DFT results

crystal; space group; case; method; remark; result; expt.
Nb₃Mo; Fm3̄m; Mn atom occupying a Mo lattice site, site fraction 1/8; HSE; -; density of states within about 0.4 eV of the Fermi energy 0.884 states/eV per atom; -
CuFe2S3; Pnma; neutral Cu vacancy, 24-atom cell; GGA-PBEsol; -; "average nearest-neighbor outward relaxation at the defect site -0.074 Å; maximum host-atom displacement 0.112 Å"; -
Li₁₄Mn₂O₉; P3̄; -; N12; -; net magnetization 0.40 μ_B/atom; -
Cu₉Sn₂Sb; C2/m; Ag atom occupying a Cu lattice site (site 1 of 4), site fraction 1/36; PET-OMat-S (machine-learned potential); -; substitution energy 0.19 eV; -
Ba₃Sr₄O₇; Immm; -; CAM-B3LYP; -; "computed maximum gap around the Fermi energy 7.048 eV; computed E_LUMO − E_HOMO 7.048 eV"; -
Fe₂Pt(001); I4₁/amd; slab thickness = 16.9 Å; MACE-MPA-0 (machine-learned potential); -; surface energy 1.81 J m-2; -
kesterite CZTSe; -; Al atom occupying a Cu lattice site (site 1 of 2), site fraction 1/8; AM05; -; "computed maximum gap around the Fermi energy 0.354 eV; computed E_LUMO − E_HOMO 0.000 eV"; undoped Cu2ZnSnSe4 (tetragonal, I-4): band gap 1.0 eV
cubic palladium diselenide; -; Y atom occupying a Pd lattice site, site fraction 1/8; r²SCAN+D3(BJ)-ATM+SOC; doubtful: it includes the strain energy of another functional's geometry; substitution energy -2.93 eV; -